According to RPBE, Re diffusion in bulk Ir (remark: the same calculation in r2SCAN missed its lab check; not relaxed in its magnetic state) has a diffusion activation energy Q, including any defect formation of 4.78 eV.

At the RPBE level, S diffusion along the Σ5 (001) twist grain boundary in fcc Cu (remark: the same calculation in r2SCAN missed its lab check; may depend on the cell's width) shows a [310] diffusion activation energy, migration plus any defect formation of 0.55 eV, a [-130] diffusion activation energy, migration plus any defect formation of 0.55 eV, a minimum activation energy over directions, referenced to bulk diffusion of -0.73 eV and an effective boundary activation energy with segregation, Qgb + E_seg, minus the bulk activation energy (lowest-Q direction) of -1.31 eV.

According to PBEsol, GB diffusion of Ga in the Σ5 (210)[001] symmetric tilt GB of fcc Rh (remark: the same calculation in r2SCAN missed its lab check) has a [001] diffusion activation energy, migration plus any defect formation of 1.95 eV, a [1-20] diffusion activation energy, migration plus any defect formation of 2.56 eV, a minimum activation energy over directions, referenced to bulk diffusion of -1.76 eV and an effective boundary activation energy with segregation, Qgb + E_seg, minus the bulk activation energy (lowest-Q direction) of -2.28 eV.

At the RPBE level, GB diffusion of W in bcc Mo (along the Σ5(310)[001] STGB) (remark: the same calculation in r2SCAN missed its lab check) shows a [001] diffusion activation energy, migration plus any defect formation of 2.81 eV, a [1-30] diffusion activation energy, migration plus any defect formation of 3.24 eV, a minimum activation energy over directions, referenced to bulk diffusion of -1.40 eV and an effective boundary activation energy with segregation, Qgb + E_seg, minus the bulk activation energy (lowest-Q direction) of -1.40 eV.

According to PBEsol, Cu migration along the hcp Ru (20-21)[1-210] symmetric tilt GB (remark: the same calculation in r2SCAN missed its lab check) has a [1-210] diffusion activation energy, migration plus any defect formation of 3.28 eV, a [10-1-4] diffusion activation energy, migration plus any defect formation of 4.67 eV, a minimum activation energy over directions, referenced to bulk diffusion of -1.74 eV and an effective boundary activation energy with segregation, Qgb + E_seg, minus the bulk activation energy (lowest-Q direction) of -2.29 eV.